Computed values

We ran r2SCAN on CuAlAsI (space group #160) and found that its electron effective mass m* is 0.17 m₀.

When ordered Sn0.5Ge0.5O2 (space group #65) is calculated with r2SCAN, the electron effective mass m* is 0.24 m₀.

When defect chalcopyrite CdAl2Te4 (space group I-4) is calculated with r²SCAN+rVV10, the electron effective mass m* is 0.29 m₀.

We ran r²SCAN+rVV10 on LiBiS2 (space group #129) and found that its electron effective mass m* is 0.19 m₀.

We ran r²SCAN+rVV10 on CaZn2As2 (space group #164) and found that its electron effective mass m* is 0.21 m₀.

When NaTi2N3 (space group #139) is calculated with r2SCAN, the electron effective mass m* is 0.37 m₀.

When Ga3Al2P3S3 (space group #25) is calculated with r2SCAN, the electron effective mass m* is 0.51 m₀.

When CsHg2I5 (space group #140) is calculated with r²SCAN+rVV10, the electron effective mass m* is 0.37 m₀.

When NaCaI3 (space group #161) (carriers: electrons) is calculated with HSE06 with spin-orbit coupling where it matters, the electron effective mass m* is 0.38 m₀.

We ran r²SCAN+rVV10 on Tl2HgGeS4 (space group #121) and found that its electron effective mass m* is 0.58 m₀.

When ZrSnS3 (space group #62) is calculated with r²SCAN+rVV10, the electron effective mass m* is 0.85 m₀.

We ran r²SCAN+D4 on AgHgSI (space group #51) and found that its electron effective mass m* is 0.29 m₀.

We ran r2SCAN on Ca2In3I7 (space group #71) and found that its electron effective mass m* is 1.03 m₀.

We ran r2SCAN on PbGaCl3 (space group R3c) and found that its electron effective mass m* is 0.91 m₀.

When SrNb2O4 (space group #57) is calculated with r2SCAN, the electron effective mass m* is 0.98 m₀.

When GaSeBr (space group #160) is calculated with r2SCAN, the electron effective mass m* is 0.20 m₀.

When Ge7Si5 (space group #157) is calculated with r²SCAN+rVV10, the electron effective mass m* is 0.27 m₀.

When LiBaBi (space group #194) is calculated with r²SCAN+rVV10, the electron effective mass m* is 0.38 m₀.

When CuGaSnSe4 (space group #82) is calculated with r2SCAN, the electron effective mass m* is 0.16 m₀.

When Li8PbO6 (space group #148) is calculated with r2SCAN, the electron effective mass m* is 0.76 m₀.

When YCuTe2 (space group #156) is calculated with r2SCAN, the electron effective mass m* is 0.61 m₀.

When Sr2H2S3 (space group P-3m1) is calculated with r2SCAN, the electron effective mass m* is 0.53 m₀.

We ran r2SCAN on LiHSe (space group #40) and found that its electron effective mass m* is 0.47 m₀.

When alpha-BiBr (space group C2/m) is calculated with r²SCAN+rVV10, the electron effective mass m* is 0.25 m₀.

We ran r²SCAN+D4 on HfSe3 (space group #11) and found that its electron effective mass m* is 0.40 m₀.

We ran r2SCAN on PbIn2S4 (space group #62) and found that its electron effective mass m* is 0.82 m₀.

When In2AsSeBr (space group #156) is calculated with r2SCAN, the electron effective mass m* is 0.16 m₀.

We ran r2SCAN on InAlO2 (space group P213) and found that its electron effective mass m* is 0.80 m₀.

When NaSnAs (space group #29) is calculated with r2SCAN, the electron effective mass m* is 0.44 m₀.

We ran r²SCAN+rVV10 on Sr2GaNbO6 (space group #12) and found that its electron effective mass m* is 1.92 m₀.

When NaLiZn2Sb2 (space group #122) is calculated with r2SCAN, the electron effective mass m* is 0.14 m₀.

When CuScS2 (space group P3m1) is calculated with r²SCAN+D4, the electron effective mass m* is 0.84 m₀.